First-principles data

HSE06 hybrid DFT predicts that O adsorbed on free-standing single-layer GaS (remark: the defect holds the carrier little better than the perfect sheet does; the same atoms are lower as another defect; such values missed their lab check) has a (+/0) thermodynamic transition level above the valence band edge of -0.60 eV, a donor ionization energy (+/0) of 3.84 eV, a (+1/0) transition level referenced to vacuum of -7.38 eV, a (-/2-) thermodynamic transition level above the valence band edge of 3.75 eV, a (-/2-) thermodynamic transition level below the conduction band edge of -0.51 eV and a (-1/-2) transition level referenced to vacuum of -3.03 eV. rev-vdW-DF2 on r2SCAN+rVV10 geometries predicts that the reaction Al-O + NH3 → Al-NH2 + H-O of one molecule with one Al-O bond in Al$_{2}$O$_{3}$ in the amorphous state (attack at the Al of one AlO5 unit, on a typical 1.91 Å bond whose leaving O is shared by 4 Al at 91°, 92° and 156° to it) (remark: the same calculation in r2SCAN+rVV10 missed its lab check on reaction energies; a learned potential made the glass; other bonds change too; the search is unsure in glasses with a metal; the attacked bond doesn't fully break) has a product-state energy with the free molecule plus empty glass as the zero of energy (negative = more stable) of 2.68 eV. r2SCAN+rVV10 predicts that the reaction [C4H10N]* + HfCp(NMe2)3 → NMe2* + [C4H10N]Hf(C5H5)(NMe2)2 (HfCp(NMe2)3 = (cyclopentadienyl)tris(dimethylamido)hafnium) at a full inhibitor layer of butylamine (bound by BuNH2 + OH* → C4H10N* + H2O; 4.2 per nm²), less one molecule per cell, on amorphous HfO$_{2}$ film surface with an areal OH density of 6.7/nm² (cell footprint 1.19 nm²) (remark: not checked against measurements; from a constrained structure, not a true saddle; one patch of a glass that a learned potential made; the constraint may raise the top) has a transition-state energy referenced to the reactants at infinite separation of 0.48 eV and an activation barrier from the adsorbed state of 1.29 eV. r2SCAN + Boltzmann transport with a constant mean free path gives Ca$_{3}$Cu$_{2}$Al$_{7}$ (R$\bar{3}$m, #166) (DFT-r2SCAN optimised crystal structure) (remark: this method missed its lab check; the bands' parts of the mean Hall coefficient nearly cancel, so unequal scattering could change even its sign) an effective carrier density derived from the magnitude of the averaged Hall coefficient at 295 K of 3.81 ×10²² cm⁻³ and a μ$_{Hall}$/ℓ (T = 295 K, MFP ℓ in nm) of 1.03 cm² V⁻¹ s⁻¹.